DFT-r2SCAN predicts that gunningite (ZnSO₄·H₂O) has a magnitude of e²qQ/h at the H site of 0.215 MHz, a frequency of the uppermost H NQR line of 0.165 MHz, a S-site V_zz of -1.17 ×10²¹ V/m², an asymmetry parameter of the electric field gradient at S of 0.91, a magnitude of e²qQ/h at the S site of 1.97 MHz and a frequency of the uppermost S NQR line of 1.11 MHz.

r²SCAN + spin-orbit coupling predicts that CaBi₂(O₂)(PO₄)₂ [Fdd2] has an energy separation of the spin-split valence bands of 14 meV, a linear-in-k valence-band spin-splitting parameter of 0.36 eV Å, a spin-orbit-induced spin splitting in the conduction band of 170 meV and a conduction-band spin-splitting coefficient α of 1.2 eV Å.